BO_ads → B_ads + O_ads on the (111) surface of rhodium
functional: harmonic transition-state theory on r2SCAN+rVV10//rev-vdW-DF2
remark: the same calculation in rev-vdW-DF2 missed its lab check on barriers; the slab's lower magnetic state isn't used
log10(k_f/s⁻¹) at 200 °C: -11.6
log10(k_f/s⁻¹) at 300 °C: -7.6
log10(k_f/s⁻¹) at 400 °C: -4.8
log10 of the reverse rate constant in s⁻¹ at 300 °C, per site at unit coverages: 1.5

reaction CNH2* → NH2* + C* on N-terminated ε-TaN(10-11)
functional: harmonic transition-state theory on rev-vdW-DF2
remark: this method missed its lab check on barriers
log10(k_f/s⁻¹) at 200 °C: 2.0
log10(k_f/s⁻¹) at 300 °C: 4.0
log10(k_f/s⁻¹) at 400 °C: 5.4
log10 of the reverse rate constant in s⁻¹ at 300 °C, per site at unit coverages: -2.1

*CH3CH2C(O)CHCCHC → *CH3CHC(O)CHCCHC + *H over Ru(0001)
functional: harmonic transition-state theory on r2SCAN+rVV10//rev-vdW-DF2
remark: the same calculation in rev-vdW-DF2 missed its lab check on barriers
log10(k_f/s⁻¹) at 200 °C: 10.2
log10(k_f/s⁻¹) at 300 °C: 10.7
log10(k_f/s⁻¹) at 400 °C: 11.1
log10 of the reverse rate constant in s⁻¹ at 300 °C, per site at unit coverages: 7.4

surface reaction CHNH2(a) → CHNH(a) + H(a) on the Si termination of hexagonal MoSi2(10-11)
functional: harmonic transition-state theory on optB88-vdW//rev-vdW-DF2
remark: the same calculation in rev-vdW-DF2 missed its lab check on barriers
log10(k_f/s⁻¹) at 200 °C: 4.4
log10(k_f/s⁻¹) at 300 °C: 5.9
log10(k_f/s⁻¹) at 400 °C: 7.0
log10 of the reverse rate constant in s⁻¹ at 300 °C, per site at unit coverages: -1.2

the reaction SiH* → H* + Si* on Mo(110) precovered with 7.1 SiCl per nm², 1.12 nm² cell
functional: harmonic transition-state theory on rev-vdW-DF2
remark: this method missed its lab check on clean surfaces' barriers; the barrier may be far too high, as the top wasn't joined to the reactant; no saddle, as the path falls straight to the products
log10(k_f/s⁻¹) at 200 °C: -5.5
log10(k_f/s⁻¹) at 300 °C: -2.2
log10(k_f/s⁻¹) at 400 °C: 0.1
log10 of the reverse rate constant in s⁻¹ at 300 °C, per site at unit coverages: 3.4

CH3C(CH2)CH3(ads) → CH3C(CH2)CH2(ads) + H(ads) on Al3Sc(111) with mixed Al/Sc termination
functional: harmonic transition-state theory on optB88-vdW//rev-vdW-DF2
remark: the same calculation in rev-vdW-DF2 missed its lab check on barriers
log10(k_f/s⁻¹) at 200 °C: 7.1
log10(k_f/s⁻¹) at 300 °C: 7.9
log10(k_f/s⁻¹) at 400 °C: 8.4
log10 of the reverse rate constant in s⁻¹ at 300 °C, per site at unit coverages: 6.4
base-10 logarithm of the reactive sticking coefficient at 300 °C: -2.5

the reaction Al(Me-amd)(CH3)* → Al(CH3)* + Me-amd* on Al/Ni-terminated NiAl(110), Me-amd: N,N'-dimethylacetamidinate
functional: harmonic transition-state theory on RPBE//rev-vdW-DF2
remark: DFT didn't follow the whole path
log10(k_f/s⁻¹) at 200 °C: 3.3
log10(k_f/s⁻¹) at 300 °C: 4.7
log10(k_f/s⁻¹) at 400 °C: 5.7
log10 of the reverse rate constant in s⁻¹ at 300 °C, per site at unit coverages: 7.1

CHNH2* decomposition to NH2* and CH* over the Si-terminated (210) facet of HfSi (lattice parameters ordered b < c < a)
functional: harmonic transition-state theory on optB88-vdW//rev-vdW-DF2
remark: the same calculation in rev-vdW-DF2 missed its lab check on barriers
log10(k_f/s⁻¹) at 200 °C: 5.4
log10(k_f/s⁻¹) at 300 °C: 6.9
log10(k_f/s⁻¹) at 400 °C: 7.9
log10 of the reverse rate constant in s⁻¹ at 300 °C, per site at unit coverages: 2.6

the reaction SiH3CH3* → SiH2CH3* + H* on Cu(111)
functional: harmonic transition-state theory on RPBE//rev-vdW-DF2
remark: the reactant is unbound in this method, so this means little
log10(k_f/s⁻¹) at 200 °C: 12.5
log10(k_f/s⁻¹) at 300 °C: 12.6
log10(k_f/s⁻¹) at 400 °C: 12.6

COH* → CO* + H* on the Mo/N-terminated β-Mo2N(001) surface
functional: harmonic transition-state theory on RPBE//rev-vdW-DF2
log10(k_f/s⁻¹) at 200 °C: 5.2
log10(k_f/s⁻¹) at 300 °C: 6.6
log10(k_f/s⁻¹) at 400 °C: 7.7
log10 of the reverse rate constant in s⁻¹ at 300 °C, per site at unit coverages: -1.3

the reaction CH3C* → CH2C* + H* on Si/Ti-terminated C54-TiSi2(131) (axes a < b < c)
functional: harmonic transition-state theory on r2SCAN+rVV10//rev-vdW-DF2
remark: the same calculation in rev-vdW-DF2 missed its lab check on barriers
log10(k_f/s⁻¹) at 200 °C: 8.0
log10(k_f/s⁻¹) at 300 °C: 8.9
log10(k_f/s⁻¹) at 400 °C: 9.5
log10 of the reverse rate constant in s⁻¹ at 300 °C, per site at unit coverages: 10.0

reaction Al(CH3CH(CH2)CH3)2(acac)* → Al(CH3CH(CH2)CH3)2* + acac* on Al-terminated RuAl(100), acac: acetylacetonate
functional: harmonic transition-state theory on RPBE//rev-vdW-DF2
remark: a lower path, on which other bonds change too, may exist; a much lower path may exist; no saddle, and the path may rise further
log10(k_f/s⁻¹) at 200 °C: -8.7
log10(k_f/s⁻¹) at 300 °C: -4.6
log10(k_f/s⁻¹) at 400 °C: -1.7
log10 of the reverse rate constant in s⁻¹ at 300 °C, per site at unit coverages: 5.6
base-10 logarithm of the reactive sticking coefficient at 300 °C: -19.6

reaction Al(dmap)(CH3)* → Al(dmap)* + CH3* on Ni(111), dmap: 1-dimethylamino-2-propoxide
functional: harmonic transition-state theory on rev-vdW-DF2
remark: this method missed its lab check on barriers
log10(k_f/s⁻¹) at 200 °C: 9.2
log10(k_f/s⁻¹) at 300 °C: 9.8
log10(k_f/s⁻¹) at 400 °C: 10.2
log10 of the reverse rate constant in s⁻¹ at 300 °C, per site at unit coverages: 7.0

reaction Co(Me-amd)2* → Co(CH3NC(CH3)NCH2)(Me-amd)* + H* on Co/Si-terminated CoSi(100), Me-amd: N,N'-dimethylacetamidinate
functional: harmonic transition-state theory on r2SCAN+rVV10//rev-vdW-DF2
remark: the same calculation in rev-vdW-DF2 missed its lab check on barriers; the energy of spin polarization is rev-vdW-DF2's; may be bound too weakly, as this method favours another spin; the barrier may be too low, as DFT didn't follow the whole path; the slab's lower magnetic state isn't used
log10(k_f/s⁻¹) at 200 °C: 6.8
log10(k_f/s⁻¹) at 300 °C: 7.9
log10(k_f/s⁻¹) at 400 °C: 8.6
log10 of the reverse rate constant in s⁻¹ at 300 °C, per site at unit coverages: 8.2
base-10 logarithm of the reactive sticking coefficient at 300 °C: 0.0

the reaction RuH2* → RuH* + H* on Ru/Si-terminated CsCl-type RuSi(110)
functional: harmonic transition-state theory on rev-vdW-DF2
remark: this method missed its lab check on barriers
log10(k_f/s⁻¹) at 200 °C: 8.0
log10(k_f/s⁻¹) at 300 °C: 8.9
log10(k_f/s⁻¹) at 400 °C: 9.5
log10 of the reverse rate constant in s⁻¹ at 300 °C, per site at unit coverages: 12.0

the reaction Pt(MeCp)(CH3)2* → Pt(MeCp)(CH3)* + CH3* on Si-terminated PtSi(011) (axes b < a < c)
functional: harmonic transition-state theory on optB88-vdW//rev-vdW-DF2
remark: the same calculation in rev-vdW-DF2 missed its lab check on barriers; the barrier may be far too high, as the path may not begin at the reactant's lowest pose
log10(k_f/s⁻¹) at 200 °C: 4.7
log10(k_f/s⁻¹) at 300 °C: 6.2
log10(k_f/s⁻¹) at 400 °C: 7.3
log10 of the reverse rate constant in s⁻¹ at 300 °C, per site at unit coverages: -4.6

reaction Rh(CH3C(O)CC(CH3)O)(acac)2* → Rh(acac)2* + CH3C(O)CC(CH3)O* on Al/Rh-terminated RhAl(110), acac: acetylacetonate
functional: harmonic transition-state theory on optB88-vdW//rev-vdW-DF2
remark: the same calculation in rev-vdW-DF2 missed its lab check on barriers; the surface itself rearranges; close to its periodic image, so may depend on the cell's size; the barrier may be too low, as DFT didn't follow the whole path; the barrier may be far too high, as the path may not begin at the reactant's lowest pose; the saddle is mainly another motion than the bond's breaking
log10(k_f/s⁻¹) at 200 °C: 4.6
log10(k_f/s⁻¹) at 300 °C: 6.8
log10(k_f/s⁻¹) at 400 °C: 8.3

*SiCl(CH3)3 → *Si(CH3)3 + *Cl over Co(0001)
functional: harmonic transition-state theory on optB88-vdW//rev-vdW-DF2
remark: the same calculation in rev-vdW-DF2 missed its lab check on barriers
log10(k_f/s⁻¹) at 200 °C: 4.7
log10(k_f/s⁻¹) at 300 °C: 5.9
log10(k_f/s⁻¹) at 400 °C: 6.8
log10 of the reverse rate constant in s⁻¹ at 300 °C, per site at unit coverages: 0.1
base-10 logarithm of the reactive sticking coefficient at 300 °C: -4.6

reaction Ti(CH3)2Cp2* → Ti(cyclo[CCHCHCHCH])(CH3)2(Cp)* + H* on Al-terminated Al3Ti(110)
functional: harmonic transition-state theory on r2SCAN+rVV10//rev-vdW-DF2
remark: the same calculation in rev-vdW-DF2 missed its lab check on barriers; it probably has a faster way to split
log10(k_f/s⁻¹) at 200 °C: 0.7
log10(k_f/s⁻¹) at 300 °C: 2.8
log10(k_f/s⁻¹) at 400 °C: 4.2
log10 of the reverse rate constant in s⁻¹ at 300 °C, per site at unit coverages: 2.4
base-10 logarithm of the reactive sticking coefficient at 300 °C: -9.0

PO* → O* + P* step on Si-terminated RhSi(011), a MnP-type structure indexed with b < a < c
functional: harmonic transition-state theory on RPBE//rev-vdW-DF2
log10(k_f/s⁻¹) at 200 °C: 3.1
log10(k_f/s⁻¹) at 300 °C: 4.9
log10(k_f/s⁻¹) at 400 °C: 6.2
log10 of the reverse rate constant in s⁻¹ at 300 °C, per site at unit coverages: 10.4

the reaction CN* → C* + N* on Si/Ti-terminated Ti5Si3(0001)
functional: harmonic transition-state theory on rev-vdW-DF2
remark: this method missed its lab check on barriers; the program warned about an electronic state
log10(k_f/s⁻¹) at 200 °C: -3.1
log10(k_f/s⁻¹) at 300 °C: -0.2
log10(k_f/s⁻¹) at 400 °C: 1.8

COH* dissociation into OH* and C* on the Si-terminated Mo5Si3(110) surface
functional: harmonic transition-state theory on optB88-vdW//rev-vdW-DF2
remark: the same calculation in rev-vdW-DF2 missed its lab check on barriers
log10(k_f/s⁻¹) at 200 °C: 0.4
log10(k_f/s⁻¹) at 300 °C: 2.5
log10(k_f/s⁻¹) at 400 °C: 4.0
log10 of the reverse rate constant in s⁻¹ at 300 °C, per site at unit coverages: 0.0

the reaction cyclo[CCCH2CH2CH(O)CCHCH2]* → CCHCH2CCCH2CH2CHO* on Ir(211)
functional: harmonic transition-state theory on optB88-vdW//rev-vdW-DF2
remark: the same calculation in rev-vdW-DF2 missed its lab check on barriers
log10(k_f/s⁻¹) at 200 °C: 4.8
log10(k_f/s⁻¹) at 300 °C: 6.4
log10(k_f/s⁻¹) at 400 °C: 7.5
300 °C reverse rate constant, log10(k/s⁻¹): 0.0

reaction CN* → C* + N* on Si-terminated ZrSi2(021) (axes c < a < b)
functional: harmonic transition-state theory on rev-vdW-DF2
remark: this method missed its lab check on barriers
log10(k_f/s⁻¹) at 200 °C: -3.6
log10(k_f/s⁻¹) at 300 °C: -0.8
log10(k_f/s⁻¹) at 400 °C: 1.2
log10 of the reverse rate constant in s⁻¹ at 300 °C, per site at unit coverages: -8.4

SiH2F2(ads) → SiHF2(ads) + H(ads) on NiSi(111) with mixed Ni/Si termination
functional: harmonic transition-state theory on RPBE//rev-vdW-DF2
remark: the reactant is unbound in this method, so this means little
log10(k_f/s⁻¹) at 200 °C: 8.0
log10(k_f/s⁻¹) at 300 °C: 8.6
log10(k_f/s⁻¹) at 400 °C: 9.0

the reaction Ni(cyclo[CCHCHCHCH])(Cp)* → Ni(Cp)* + cyclo[CCHCHCHCH]* on Si-terminated NiSi2(111)
functional: harmonic transition-state theory on rev-vdW-DF2
remark: this method missed its lab check on barriers
log10(k_f/s⁻¹) at 200 °C: 9.7
log10(k_f/s⁻¹) at 300 °C: 10.1
log10(k_f/s⁻¹) at 400 °C: 10.4
log10 of the reverse rate constant in s⁻¹ at 300 °C, per site at unit coverages: 4.2

surface reaction COOH* → CO2* + H* on the Ni-terminated δ-Ni2Si(100) surface (axes b < a < c)
functional: harmonic transition-state theory on optB88-vdW//rev-vdW-DF2
remark: the same calculation in rev-vdW-DF2 missed its lab check on barriers
log10(k_f/s⁻¹) at 200 °C: 2.1
log10(k_f/s⁻¹) at 300 °C: 4.1
log10(k_f/s⁻¹) at 400 °C: 5.5
log10 of the reverse rate constant in s⁻¹ at 300 °C, per site at unit coverages: 3.6

fragmentation of adsorbed SiFN(CH3)2 into N(CH3)2 and SiF adspecies on Si-terminated NbSi2(10-12)
functional: harmonic transition-state theory on rev-vdW-DF2
remark: this method missed its lab check on barriers; the barrier may be too low, as DFT didn't follow the whole path
log10(k_f/s⁻¹) at 200 °C: 9.8
log10(k_f/s⁻¹) at 300 °C: 10.4
log10(k_f/s⁻¹) at 400 °C: 10.9
log10 of the reverse rate constant in s⁻¹ at 300 °C, per site at unit coverages: 7.1

Si(CH3)(OH)* fragmentation step giving SiCH3* + OH* on an W(110) slab
functional: harmonic transition-state theory on rev-vdW-DF2
remark: this method missed its lab check on barriers
log10(k_f/s⁻¹) at 200 °C: 11.1
log10(k_f/s⁻¹) at 300 °C: 11.4
log10(k_f/s⁻¹) at 400 °C: 11.7
log10 of the reverse rate constant in s⁻¹ at 300 °C, per site at unit coverages: 4.6

CNH(ads) → CN(ads) + H(ads) on TiN(100) with mixed N/Ti termination
functional: harmonic transition-state theory on rev-vdW-DF2
remark: this method missed its lab check on barriers
log10(k_f/s⁻¹) at 200 °C: 8.8
log10(k_f/s⁻¹) at 300 °C: 9.9
log10(k_f/s⁻¹) at 400 °C: 10.8
log10 of the reverse rate constant in s⁻¹ at 300 °C, per site at unit coverages: 5.5